ωB97M-V//ωB97X-D3(BJ) run on dissociation of gaseous Pt(PF₃)₃⁻ into Pt(PF₃)₂⁻ and PF₃ (remark: not checked against measurements) finished: E_diss at 0 K = 1.96 eV
ωB97M-V//ωB97X-D3(BJ) run on gas-phase dissociation AuMe3(PMe3)⁺ → AuMe2(PMe3)⁺ + CH3 (remark: not checked against measurements) finished: E_diss at 0 K = 0.78 eV
ωB97M-V//ωB97X-D3(BJ) run on gas-phase dissociation FeCpMe(CO)⁺ → FeCp(CO)⁺ + CH3 (remark: not checked against measurements; a ground state's spin is unsure) finished: E_diss at 0 K = 1.67 eV
ωB97M-V//ωB97X-D3(BJ) run on the gas-phase dissociation MoCpMe(CO)⁻ → MoCp(CO) + CH3⁻ (remark: not checked against measurements; a ground state's spin is unsure) finished: E_diss at 0 K = 3.60 eV
ωB97M-V//ωB97X-D3(BJ) run on gas-phase dissociation 1,2,4,5-C6H2F4⁺ → C6H2F3 (SMILES Fc1[c]cc(F)c(F)c1) + F⁺, parent molecule: 1,2,4,5-tetrafluorobenzene (remark: not checked against measurements) finished: E_diss at 0 K = 13.70 eV
ωB97M-V//ωB97X-D3(BJ) run on gas-phase dissociation ZnMe(CH2Ph)⁺ → ZnMe⁺ + CH2Ph (remark: not checked against measurements) finished: E_diss at 0 K = 2.29 eV
ωB97M-V//ωB97X-D3(BJ) run on fragmentation of gas-phase VO(NH₂)₂⁺ to NH₂⁺ and neutral VO(NH₂) (remark: not checked against measurements; unsure, as CCSD(T) disagrees) finished: E_diss at 0 K = 7.04 eV
ωB97M-V//ωB97X-D3(BJ) run on gas-phase dissociation MoCl4(PMe3)⁺ → MoCl4 + PMe3⁺ (remark: not checked against measurements) finished: E_diss at 0 K = 1.06 eV
ωB97M-V//ωB97X-D3(BJ) run on gas-phase dissociation TeCl(NHMe)⁻ → TeCl⁻ + NHMe (remark: not checked against measurements) finished: E_diss at 0 K = 1.29 eV
ωB97M-V//ωB97X-D3(BJ) run on the gas-phase dissociation InCl3(py)⁺ → InCl2(py)⁺ + Cl, py: pyridine (remark: not checked against measurements) finished: E_diss at 0 K = 0.79 eV
ωB97M-V//ωB97X-D3(BJ) run on the gas-phase dissociation MoCl5(NHMe2)⁺ → MoCl4(NHMe2) + Cl⁺ (remark: not checked against measurements; far from the other functionals; a ground state's spin is unsure) finished: E_diss at 0 K = 5.70 eV
ωB97M-V//ωB97X-D3(BJ) run on dissociation of rearranged SO₂Br⁺ into SOBr and O⁺ in the gas phase (remark: not checked against measurements) finished: E_diss at 0 K = 7.86 eV
ωB97M-V//ωB97X-D3(BJ) run on gas-phase dissociation AsH2(OMe)⁺ → AsH2⁺ + OCH3 (remark: not checked against measurements) finished: E_diss at 0 K = 2.91 eV
ωB97M-V//ωB97X-D3(BJ) run on gas-phase dissociation TiCl3(acac)⁻ → TiCl3 + acac⁻, acac: acetylacetonato (remark: not checked against measurements; far from the other functionals) finished: E_diss at 0 K = 3.43 eV
ωB97M-V//ωB97X-D3(BJ) run on gas-phase dissociation Cu(hfac)(vtms)⁻ → Cu(vtms) + hfac⁻, hfac: hexafluoroacetylacetonato, vtms: vinyltrimethylsilane (remark: not checked against measurements) finished: E_diss at 0 K = 2.51 eV
ωB97M-V//ωB97X-D3(BJ) run on gas-phase dissociation TaCl(OMe)⁻ → TaCl + OCH3⁻ (remark: not checked against measurements; a ground state's spin is unsure) finished: E_diss at 0 K = 4.73 eV
ωB97M-V//ωB97X-D3(BJ) run on the gas-phase dissociation ZrCl3(O2CH)⁺ → ZrCl3 + O2CH⁺ (rearranged) (remark: not checked against measurements) finished: E_diss at 0 K = 2.16 eV
ωB97M-V//ωB97X-D3(BJ) run on removal of one neutral fluorine atom from gaseous WF₅Cl⁻ to leave WF₄Cl⁻ (remark: not checked against measurements) finished: E_diss at 0 K = 5.42 eV
ωB97M-V//ωB97X-D3(BJ) run on gas-phase dissociation AlH3(NCMe)⁻ → AlH3⁻ + MeCN, NCMe: acetonitrile (remark: not checked against measurements) finished: E_diss at 0 K = 1.09 eV
ωB97M-V//ωB97X-D3(BJ) run on dissociation of gaseous SnH₂(SiH₃)⁻ into SnH₂⁻ and SiH₃ (remark: not checked against measurements) finished: E_diss at 0 K = 2.76 eV
ωB97M-V//ωB97X-D3(BJ) run on the gas-phase dissociation GeF(NH2)3⁻ → Ge(NH2)3 + F⁻ (remark: not checked against measurements; the ion is at best metastable) finished: E_diss at 0 K = 1.82 eV
ωB97M-V//ωB97X-D3(BJ) run on gas-phase dissociation TiF4(NCMe)⁺ (rearranged) → TiF4⁺ + MeCN, NCMe: acetonitrile (remark: not checked against measurements) finished: E_diss at 0 K = 3.94 eV
ωB97M-V//ωB97X-D3(BJ) run on dissociation of IrI₂⁻ into IrI and I⁻ in the gas phase (remark: not checked against measurements) finished: E_diss at 0 K = 3.05 eV
ωB97M-V//ωB97X-D3(BJ) run on the gas-phase dissociation Sn(allyl)⁺ → Sn + allyl⁺ (remark: not checked against measurements; an atom's spin-orbit lowering may be too small) finished: E_diss at 0 K = 3.67 eV
ωB97M-V//ωB97X-D3(BJ) run on gas-phase dissociation Ru(chd)(CO)2⁺ → Ru(CO)2 + chd⁺, chd: 1,3-cyclohexadiene (remark: not checked against measurements) finished: E_diss at 0 K = 3.92 eV
ωB97M-V//ωB97X-D3(BJ) run on the gas-phase dissociation SiMe2(NH2)⁻ → SiMe(NH2) + CH3⁻ (remark: not checked against measurements) finished: E_diss at 0 K = 2.74 eV
ωB97M-V//ωB97X-D3(BJ) run on gas-phase dissociation SnH(OMe)3⁻ → SnH(OMe)2 + OCH3⁻ (remark: not checked against measurements) finished: E_diss at 0 K = 2.45 eV
ωB97M-V//ωB97X-D3(BJ) run on the gas-phase dissociation Ta(OEt)4⁺ → Ta(OEt)3⁺ + OEt (remark: not checked against measurements; a structure keeps a stray imaginary mode) finished: E_diss at 0 K = 5.03 eV
ωB97M-V//ωB97X-D3(BJ) run on the gas-phase dissociation RhH(CO)4⁺ → Rh(CO)4⁺ + H (remark: not checked against measurements) finished: E_diss at 0 K = 1.40 eV
ωB97M-V//ωB97X-D3(BJ) run on gas-phase dissociation SiMeBr2⁻ → SiMeBr + Br⁻ (remark: not checked against measurements) finished: E_diss at 0 K = 1.74 eV
ωB97M-V//ωB97X-D3(BJ) run on gas-phase dissociation GeMe3(NEtMe)⁺ → GeMe3⁺ + NEtMe (remark: not checked against measurements) finished: E_diss at 0 K = 2.29 eV
ωB97M-V//ωB97X-D3(BJ) run on the gas-phase dissociation C2H5⁺ → CH3CH⁺ (rearranged) + H, parent molecule: ethyl radical (remark: not checked against measurements) finished: E_diss at 0 K = 3.77 eV